Simulation summary

Within r²SCAN+rVV10, the (130) facet of Zr₃AlN (zirconium aluminum nitride) [Cmcm] is found to have a γ_surf of 2.03 J m-2.